{"compound": "Sr3Ca4Ag4", "space_group": "Immm", "method": "r²SCAN", "width of the energy range where the principal components of Re ε differ in sign [eV]": 0.00, "average interband ε₂ between 800 and 2500 nm": 32}
{"compound": "Ti9In2Ga", "space_group": "P4/mmm", "method": "r²SCAN", "width of the energy range where the principal components of Re ε differ in sign [eV]": 0.00, "average interband ε₂ between 800 and 2500 nm": 28}
{"compound": "monoclinic intermetallic CaAg11Al", "space_group": "C2/m, No. 12", "method": "r²SCAN", "width of the energy range where the principal components of Re ε differ in sign [eV]": 0.00, "average interband ε₂ between 800 and 2500 nm": 47}
{"compound": "tetragonal BaRuGaP (barium ruthenium gallium phosphide)", "space_group": "P4/nmm, No. 129", "method": "r²SCAN", "width of the energy range where the principal components of Re ε differ in sign [eV]": 0.28, "average interband ε₂ between 800 and 2500 nm": 22}
{"compound": "trigonal intermetallic Ca3Au8Bi", "space_group": "P3m1, No. 156", "method": "r²SCAN", "width of the energy range where the principal components of Re ε differ in sign [eV]": 0.00, "average interband ε₂ between 800 and 2500 nm": 59}
{"compound": "orthorhombic intermetallic CaAu5Al2", "space_group": "Immm, No. 71", "method": "r²SCAN", "width of the energy range where the principal components of Re ε differ in sign [eV]": 0.00, "average interband ε₂ between 800 and 2500 nm": 48}
{"compound": "tetragonal intermetallic La4YIn5", "space_group": "P4/mmm, No. 123", "method": "r²SCAN", "width of the energy range where the principal components of Re ε differ in sign [eV]": 0.00, "average interband ε₂ between 800 and 2500 nm": 40}
{"compound": "monoclinic Y6AuS5 (yttrium gold sulfide)", "space_group": "C2/m, No. 12", "method": "r²SCAN", "width of the energy range where the principal components of Re ε differ in sign [eV]": 0.00, "average interband ε₂ between 800 and 2500 nm": 32}
{"compound": "tetragonal Ca2Bi4Sb (calcium bismuth antimonide)", "space_group": "I4/mmm, No. 139", "method": "r2SCAN+rVV10", "width of the energy range where the principal components of Re ε differ in sign [eV]": 0.00, "average interband ε₂ between 800 and 2500 nm": 45}
{"compound": "tetragonal intermetallic TaPd6Pt", "space_group": "I4/mmm, No. 139", "method": "r²SCAN", "width of the energy range where the principal components of Re ε differ in sign [eV]": 0.00, "average interband ε₂ between 800 and 2500 nm": 51}
{"compound": "Sr2Ir3Sn", "space_group": "R-3m", "method": "r²SCAN", "width of the energy range where the principal components of Re ε differ in sign [eV]": 0.00, "average interband ε₂ between 800 and 2500 nm": 51}
{"compound": "rhombohedral intermetallic Ni2RuPdAl4", "space_group": "R-3m, No. 166", "method": "r²SCAN", "width of the energy range where the principal components of Re ε differ in sign [eV]": 0.00, "average interband ε₂ between 800 and 2500 nm": 33}
{"compound": "Y5ScAu6", "space_group": "Immm", "method": "r²SCAN", "width of the energy range where the principal components of Re ε differ in sign [eV]": 0.00, "average interband ε₂ between 800 and 2500 nm": 29}
{"compound": "monoclinic intermetallic PtCu5Zn4", "space_group": "C2/m, No. 12", "method": "r²SCAN", "width of the energy range where the principal components of Re ε differ in sign [eV]": 0.00, "average interband ε₂ between 800 and 2500 nm": 37}
{"compound": "tetragonal intermetallic LaIn3", "space_group": "I4/mmm, No. 139", "method": "r²SCAN", "width of the energy range where the principal components of Re ε differ in sign [eV]": 0.00, "average interband ε₂ between 800 and 2500 nm": 51}
{"compound": "tetragonal Sc2RuAuC (scandium ruthenium gold carbide)", "space_group": "P4/mmm, No. 123", "method": "r²SCAN", "width of the energy range where the principal components of Re ε differ in sign [eV]": 0.00, "average interband ε₂ between 800 and 2500 nm": 36}
{"compound": "monoclinic Ge2SbSe3", "space_group": "P2_1/m, No. 11", "method": "r2SCAN+rVV10", "width of the energy range where the principal components of Re ε differ in sign [eV]": 0.26, "average interband ε₂ between 800 and 2500 nm": 8.1}
{"compound": "orthorhombic intermetallic Sr3In3Ga8", "space_group": "Immm, No. 71", "method": "r²SCAN", "width of the energy range where the principal components of Re ε differ in sign [eV]": 0.00, "average interband ε₂ between 800 and 2500 nm": 48}
{"compound": "monoclinic intermetallic Y2RhSn", "space_group": "P2_1/m, No. 11", "method": "r²SCAN", "width of the energy range where the principal components of Re ε differ in sign [eV]": 0.00, "average interband ε₂ between 800 and 2500 nm": 37}
{"compound": "tetragonal ScCoRuSi2 (scandium cobalt ruthenium silicide)", "space_group": "I-4m2, No. 119", "method": "r²SCAN", "width of the energy range where the principal components of Re ε differ in sign [eV]": 0.00, "average interband ε₂ between 800 and 2500 nm": 22}
{"compound": "trigonal PtRh2Te6 (platinum rhodium telluride)", "space_group": "P-31m, No. 162", "method": "r2SCAN+rVV10", "width of the energy range where the principal components of Re ε differ in sign [eV]": 0.00, "average interband ε₂ between 800 and 2500 nm": 25}
{"compound": "tetragonal intermetallic WRh5Zn4", "space_group": "P4/mmm, No. 123", "method": "r²SCAN", "width of the energy range where the principal components of Re ε differ in sign [eV]": 0.00, "average interband ε₂ between 800 and 2500 nm": 31}
{"compound": "Cu2AuSn4", "space_group": "R-3m", "method": "r²SCAN", "width of the energy range where the principal components of Re ε differ in sign [eV]": 0.00, "average interband ε₂ between 800 and 2500 nm": 50}
{"compound": "tetragonal intermetallic Mg3Ag7In2", "space_group": "I4/mmm, No. 139", "method": "r²SCAN", "width of the energy range where the principal components of Re ε differ in sign [eV]": 0.00, "average interband ε₂ between 800 and 2500 nm": 17}